First-principles data

According to DFT-PBEsol, LiCdO2 [R-3m] has a ΔEf of -1.09 eV per atom. According to DFT (r2SCAN), AgCuNiSn [Pm, no. 6] has a ΔEf of 0.09 eV per atom. At the MACE-MPA-0 (machine-learned potential) level, Pt3PdBi7Sb [R3] shows a ΔEf of -0.28 eV per atom. At the PET-MAD-S 1.6 (machine-learned potential) level, L12 TiZn₃ [Pm-3m, no. 221] shows a ΔEf of -0.24 eV per atom.